1. Cl atom loss from gaseous SbCl₂Br to form SbClBr: B2GP-PLYP-D3(BJ)//ωB97X-D3(BJ) (remark: not checked against measurements) bond dissociation energy at 0 K 3.28 eV
2. Hf in place of Al at the 180° domain wall on (21-30) in wurtzite AlN, an IDB* with a kink every 2½ cells, whose step moves those kinks, charge +1, one defect per 123 Å² of wall: r2SCAN+rVV10 (remark: not checked against measurements) barrier for the same area of wall without the defect 1.518 eV
3. BN (space group F-43m), interstitial Si: HSE (remark: a lower state may be missing; the guest may have taken a host atom's site; this method missed its lab check) lowest stable charge 0.00 e
4. Mo(110) with half a monolayer of O adsorbed at three-fold hollows in a (2×1) pattern, N atom (bonded to 2 C and Hf; one of 2 alike) of intact adsorbed Hf(NMe2)4, at a coverage of 0.89/nm²: r2SCAN ΔSCF on r2SCAN+rVV10 geometries (remark: not checked against measurements; partly dissociated, with a bond stretched by over 18%; at best metastable, as a reacted form is lower) initial-state part of the N 1s shift (relative to N bonded to 2 C and Hf in gaseous Hf(NMe2)4, after adding the adsorbate-free surface's work function) 1.49 eV
5. clean TiN(100) slab, C atom (in C6H18N3Sn; bonded to 3 H and N; one of 6 alike) of reacted Sn(NMe2)4 (split into C6H18N3Sn (on Ti) and C2H6N (on Ti)), at a coverage of 0.86/nm²: r2SCAN+rVV10 (remark: other products may be lower) bond length C-H 1.10 Å, bond length C-N 1.47 Å, height above the adsorbate-free surface's top heavy atom 2.9 Å
6. amorphous InGaZnO₄, Zn atom (bonded to 4 O at 1.91 to 2.02 Å), quenched, defect-free, sample ID 3: r2SCAN with semicore states (remark: such values missed their lab check; a learned potential made the glass) quadrupole coupling C_Q of ⁶⁷Zn 13.6 MHz
7. Ga + Ba system (two neutral atoms in free space), lowest electronic state found, unrestricted calculation: scalar-relativistic MP2 (remark: unlike r2SCAN's) net number of unpaired spins (0.8 Å apart) 1
8. MoP (space group P6̄m2, No. 187), free-standing 1.75 nm thick (0001) film, atomic layers: 11, termination: Mo on both faces: PBEsol + non-self-consistent spin-orbit coupling on rescaled r2SCAN geometries density of states at the Fermi level 0.526 states/(eV atom)
9. amorphous oxide of In and Ga in the atomic ratio 3:1, In atom (bonded to 5 O; to 6 O without the defect; 3.22 Å from the defect) at interstitial H (charge -1; as H on metal; nearest metals In at 1.8 Å, In at 1.9 Å, Ga at 3.1 Å, In at 3.2 Å and In at 3.4 Å): LAK on r2SCAN geometries (remark: such values missed their lab check, which had only other elements; a learned potential made the glass; usually not the lowest form at this charge; includes a lasting rearrangement of the glass; the sign means little, as η is near 1) quadrupole coupling C_Q of ¹¹⁵In -165 MHz
10. single Ge-for-Cu substitution 1.0 Å under the terminating Al plane of θ-CuAl₂(001), structural relaxation displaces germanium from the site: RPBE on rescaled rev-vdW-DF2 geometries (remark: the same calculation in rev-vdW-DF2 missed its lab check on pure metals) substitution energy (Ge taken from solid Ge, Cu returned to solid Cu) 0.48 eV, segregation energy (from the like site 3.5 Å deep, negative if this site is favored) -0.74 eV
11. Ru(0001), with a quarter layer of O in hcp hollows (2×2), I atom (bonded to Ti, and to Ru of the surface) of intact adsorbed TiI4, coverage 0.99 per nm²: PBEsol ΔSCF on r2SCAN+rVV10 geometries (remark: not checked against measurements; partly dissociated, with a bond stretched by over 18%; at best metastable, as a reacted form is lower; a bond of the surface opens) core-level I 3d5/2 binding-energy shift (relative to I bonded to Ti in gaseous titanium tetraiodide, after adding the adsorbate-free surface's work function) -1.45 eV
12. amorphous oxide of In and Zn in the atomic ratio 2:1, O atom (bonded to 3 In at 2.09 to 2.13 Å), quenched, defect-free, sample ID 1: HSE06 on r2SCAN geometries (remark: such values missed their lab check; a learned potential made the glass) quadrupole coupling C_Q of ¹⁷O 3.84 MHz
13. gas-phase EI fragmentation MoOS + e⁻ → [MoS]⁺ + O + 2e⁻: B2GP-PLYP-D3(BJ)//ωB97X-D3(BJ) (remark: not checked against measurements; spin-contaminated) thermochemical threshold energy at 0 K 14.01 eV
14. reaction SiH₂(OH₂)(g) + e⁻ → SiH(OH₂)⁻(g, weakly bound fragment complex) + H(g): B2GP-PLYP-D3(BJ)//ωB97X-D3(BJ) (remark: not checked against measurements) thermochemical threshold energy at 0 K 2.18 eV
15. the gas-phase dissociative ionization e⁻ + Si(OH) → Si⁺ + OH + 2 e⁻: ωB97M-V//ωB97X-D3(BJ) (remark: not checked against measurements) thermochemical threshold energy at 0 K 12.99 eV
16. oxygen interstitial defect in amorphous In-Ga-Zn oxide of metal composition In:Ga:Zn = 3:1:1, at a site where it rests at charge 0 as a peroxide ion, with O bonded to In at 2.16 Å, In at 2.26 Å, In at 2.42 Å, and O bonded to In at 2.23 Å, In at 2.30 Å, In at 2.35 Å, Fermi level at the conduction band minimum, against ½O2: DD-PBE0 (remark: a learned potential made the glass; not checked against measurements, and a related check on crystals missed; a single hole may be bound too weakly; one site in one model) formation energy (charge -1) 0.33 eV
17. HfO₂:Mg (Pca2₁, 9.38% cation-site substitution, 4.69% of O sites vacant for charge balance), unstressed, disorder represented by a single Hf₂₉Mg₃O₆₁ quasirandom cell: r²SCAN (remark: not checked against measurements; uncertain, as one strain is very soft) Hill bulk modulus 197 GPa, Hill shear modulus 89 GPa
18. pristine Rh(111), C atom (in C2H5Zn; bonded to 2 H, C and Zn) of reacted ZnEt2 (split into C2H5Zn (on Rh) and C2H5 (on Rh)), at a coverage of 1.01/nm²: r2SCAN on r2SCAN+rVV10 geometries (remark: other products may be lower) Bader charge of C (ground state) -0.29 e
19. gas-phase dissociative electron attachment e⁻ + TaF5(NHMe2) → TaF4(NHMe2)⁻ (as loosely held pieces) + F: ωB97M-V//ωB97X-D3(BJ) (remark: not checked against measurements) thermochemical threshold energy at 0 K 5.25 eV
20. ionizing electron–SiF₂(NH₂) collision in the gas phase that yields the SiF₂ cation, a neutral NH₂ fragment and 2 free electrons: r2SCAN-D4//ωB97X-D3(BJ) (remark: not checked against measurements) thermochemical threshold energy at 0 K 13.18 eV
21. niobium adatom on the silicon-terminated (101̄1) face of C40-phase NbSi₂, surface atoms displaced to the lowest-energy structure found in the as-cut cell: PBEsol + transition-state theory with r2SCAN vibrations (remark: the same calculation in r2SCAN missed its lab check on pure metals' adatoms; its lowest form is Nb on Si's site plus Si adatom; a lower path may exist; this form of the face wouldn't be stable in equilibrium) log10 of the defect's own diffusion coefficient in cm²/s at 300 °C (along [010]) -15.9, log10 of the surface mass-transport diffusivity δD in cm³/s at 100 °C (along [010], stoichiometric crystal) -44.9, log10 of the surface mass-transport diffusivity δD in cm³/s at 300 °C (along [010], stoichiometric crystal) -33.2, log10 of the surface mass-transport diffusivity δD in cm³/s at 400 °C (along [010], stoichiometric crystal) -29.9
22. gaseous Mo(SiH3O)2F2: ωB97M-V//ωB97X-D3(BJ) energy of the singlet relative to the triplet 35.3 kJ/mol
23. ZrO₂ with the monoclinic P21/c structure, Sc acceptors on 6.25% of the cation sublattice, O-site vacancies (1.56%) providing charge compensation, epitaxial constraint: polar phase (111), biaxial strain +3%, orientation of lowest energy for this phase, 1 SQS, Zr₃₀Sc₂O₆₃: HSE06 on r2SCAN+rVV10 geometries (remark: not checked against measurements; the polar phase is strongly distorted) highest filled level relative to the polar Pca21 film's (aligned at the anions) -0.19 eV, lowest empty level relative to the polar Pca21 film's (aligned at the anions) -0.27 eV
24. amorphous oxide of In and Zn in the atomic ratio 1:5, O atom (bonded to 2 In and 2 Zn; 3.10 Å from the defect) at an O vacancy (charge +2; the missing O was bonded to 3 In; nearest metals In at 2.1 Å, In at 2.3 Å, In at 2.9 Å, Zn at 2.9 Å and Zn at 3.1 Å): LAK on r2SCAN geometries (remark: such values missed their lab check; a learned potential made the glass; includes a lasting rearrangement of the glass) quadrupole coupling C_Q of ¹⁷O -1.80 MHz